First-principles data

Task: estimate the mBJ result for monoclinic potassium calcium zirconium sulfide K2CaZrS4 (space group P2/m).
Answer: CBM effective mass 0.88 m0